Simulation summary

CsNiPu2S4 in Cmcm | DFT (r2SCAN) | electronic DOS at the Fermi energy 0.34 per eV per atom
La3ZnAl3 in C2/m | DFT (r2SCAN) | electronic DOS at the Fermi energy 0.60 per eV per atom